Computed values

PBEsol predicts that the (010) Zr2SiGe surface (space group Pmn2_1, #31) (film thickness 21.0 Å) has a near-Fermi-level density of states (DOS, window half-width ≈ 0.2 eV) of 0.427 states/eV per atom.
PW91 predicts that Sn2Ni3Sb2 (space group C2/m, #12) has a near-Fermi-level density of states (DOS, window half-width ≈ 0.2 eV) of 0.479 states/eV per atom.
r2SCAN predicts that a (101)-oriented film of TlNi2S2 (approx. thickness 7 Å, Te instead of the outermost S) has a near-Fermi-level density of states (DOS, window half-width ≈ 0.2 eV) of 0.971 states/eV per atom.
PBE predicts that the (11-20) BeGeAs2 surface (space group R3m, #160) (film thickness 5.8 Å) (remark: doubtful) has a near-Fermi-level density of states (DOS, window half-width ≈ 0.2 eV) of 0.262 states/eV per atom.
LDA predicts that the (110) CsCl-type CoFe surface (film thickness 4.0 Å) has a near-Fermi-level density of states (DOS, window half-width ≈ 0.2 eV) of 0.822 states/eV per atom, an electron spin polarization in an energy window around E_F of -57.17 % and a highest spin moment of any atom of 2.959 Bohr magnetons.
optB88-vdW predicts that RuMo (space group P-6m2, #187) has a near-Fermi-level density of states (DOS, window half-width ≈ 0.2 eV) of 0.905 states/eV per atom and an average electron speed at the Fermi level of 5.211 10⁵ m/s.
PBE+D3(BJ) gives an atomically thin sheet of SnTaSe4 (space group P2/m, #10) (2-layer-thick film) a near-Fermi-level density of states (DOS, window half-width ≈ 0.2 eV) of 0.394 states/eV per atom.
PBEsol gives the (101) theta-CuAl2 surface (space group I4/mcm, #140) (film thickness 7.5 Å) a near-Fermi-level density of states (DOS, window half-width ≈ 0.2 eV) of 0.365 states/eV per atom.
r2SCAN gives ReMoSe4 (space group Cm, #8) a near-Fermi-level density of states (DOS, window half-width ≈ 0.2 eV) of 0.400 states/eV per atom.
PBE predicts that the (110) Ti2CN surface (space group P4/mmm, #123) (film thickness 6.4 Å) has a near-Fermi-level density of states (DOS, window half-width ≈ 0.2 eV) of 0.320 states/eV per atom.
PBE gives the (010) ScCu surface (space group Cmcm, #63) (film thickness 4.9 Å) a near-Fermi-level density of states (DOS, window half-width ≈ 0.2 eV) of 1.139 states/eV per atom.
r2SCAN+SOC predicts that OsRhAl2 (space group Fm-3m) has a near-Fermi-level density of states (DOS, window half-width ≈ 0.2 eV) of 0.275 states/eV per atom and an average electron speed at the Fermi level of 8.319 10⁵ m/s.
MS2 predicts that Ni2LuB2C (space group I4/mmm, #139) has a near-Fermi-level density of states (DOS, window half-width ≈ 0.2 eV) of 0.480 states/eV per atom.
PBE gives the (100) surface of LuCoMnSi2 (space group I-4m2) (3.9 Å film) a near-Fermi-level density of states (DOS, window half-width ≈ 0.2 eV) of 0.790 states/eV per atom, an electron spin polarization in an energy window around E_F of -20.85 % and a highest spin moment of any atom of 3.185 Bohr magnetons.
PBE gives the (001) CoMnLi2As2 surface (space group P-4m2, #115) (film thickness 12.4 Å) (remark: doubtful) a near-Fermi-level density of states (DOS, window half-width ≈ 0.2 eV) of 0.552 states/eV per atom, an electron spin polarization in an energy window around E_F of -3.65 % and a highest spin moment of any atom of 2.468 Bohr magnetons.
PBE predicts that the (11-20) surface of CoNi2Si6 (space group P-3m1) (5.7 Å film) (remark: doubtful) has a near-Fermi-level density of states (DOS, window half-width ≈ 0.2 eV) of 0.485 states/eV per atom.
PBE gives the (010) PtIr3 surface (space group Pmmn, #59) (film thickness 5.8 Å) a near-Fermi-level density of states (DOS, window half-width ≈ 0.2 eV) of 1.353 states/eV per atom.
PBEsol predicts that the (110) TiHfN2 surface (space group P4/mmm, #123) (film thickness 8.8 Å) has a near-Fermi-level density of states (DOS, window half-width ≈ 0.2 eV) of 0.451 states/eV per atom.
r2SCAN gives the (100) AlIn2NSb2 surface (space group I-4m2, #119) (film thickness 8.2 Å) a near-Fermi-level density of states (DOS, window half-width ≈ 0.2 eV) of 0.134 states/eV per atom.
r2SCAN gives the (010) MoWTa2Si8 surface (space group Cmm2, #35) (film thickness 12.0 Å) a near-Fermi-level density of states (DOS, window half-width ≈ 0.2 eV) of 0.397 states/eV per atom.
revPBE predicts that the (101) Ta2Be surface (space group I4/mcm, #140) (film thickness 9.4 Å) has a near-Fermi-level density of states (DOS, window half-width ≈ 0.2 eV) of 0.767 states/eV per atom.
PBEsol+D3(BJ) predicts that the (001) Cu2As surface (space group P4/nmm, #129) (film thickness 5.9 Å) has a near-Fermi-level density of states (DOS, window half-width ≈ 0.2 eV) of 0.454 states/eV per atom.
LDA gives Fe2SSe (space group P4mm) a near-Fermi-level density of states (DOS, window half-width ≈ 0.2 eV) of 0.629 states/eV per atom and an average electron speed at the Fermi level of 2.737 10⁵ m/s.
PBEsol predicts that the (111) L12 Sn3La surface (space group Pm-3m, #221) (film thickness 11.1 Å) (remark: doubtful) has a near-Fermi-level density of states (DOS, window half-width ≈ 0.2 eV) of 0.473 states/eV per atom.